DFT results

formula	symmetry	case	functional	work function Φ [eV]
Zr5N2	#15	(111) face	DFT (r2SCAN)	3.33
CuNd2Ge3	#69	(111) face	DFT (r2SCAN)	3.87
SrLa8Ir5	C2/m	(20-1) surface	DFT (r2SCAN)	2.64
AlAg3	#59	(100) face	DFT (r2SCAN)	4.66
InAu2Yb	#225	(111) face	r2SCAN+rVV10	4.29
Ru3ThSi2	#191	(10-11) face	r2SCAN+rVV10	4.42
Zr8Pd3In	P4/mmm	(106) surface	DFT (r2SCAN)	3.94
ZrTe3	#11	(001) face	r2SCAN+rVV10	5.00
Ga3MgTb	#119	(116) face	DFT (r2SCAN)	4.05
Mg6BaSi2	#123	(113) face	DFT (r2SCAN)	3.37
Pt4CeB	#191	(10-11) face	DFT (r2SCAN)	4.26
Ti2AuBe2	P4/mbm	(301) surface	DFT (r2SCAN)	4.14
Ga2Cu5Pd	#115	(111) face	DFT (r2SCAN)	4.62
ThGe	Pnma	(001) surface	DFT (r2SCAN)	3.24
Ti3Mn2Rh	P4/mmm	(103) surface	DFT (r2SCAN)	4.40
Ga2Se3	#164	(0001) face	r2SCAN+rVV10	6.12
GaTi4C3 MAX phase	-	(10-12) face	DFT (r2SCAN)	3.49
Ca2Rh3P3	Immm	(116) surface	DFT (r2SCAN)	3.97
Lu2NiIn2Sn4	Cmmm	(041) surface, no spin	DFT (r2SCAN)	3.91
AlPd2Sr	#59	(001) face	DFT (r2SCAN)	2.30
AlB2-type CaGa2	P6/mmm	(11-22) surface	DFT (r2SCAN)	3.31
Pt2Pd3	#139	(107) face	DFT (PBEsol)	5.39
Sc2Ti3Ge4	Pnma	(100) surface	DFT (r2SCAN)	3.68
xifengite (Fe5Si3)	-	(0001) face	DFT (r2SCAN)	3.98